First-principles data

[rev-vdW-DF2] α-cristobalite SiO2(101) with 4.9 single silanols per nm², band of the bend of OH bonded to Hf (mixed with the torsion of OH bonded to Si; one mode per cell) at the reacting site before the step O-HfCl2(OH)* + H2O → O-HfCl(OH)2* + HCl (earlier: HfCl4 binds at O-H and loses Cl as HCl, then H2O replaces the grafted group's Cl with OH, releasing HCl), 1.6 nm² cell (remark: such values missed their lab check in r2SCAN+rVV10): harmonic frequency ω = 615 cm-1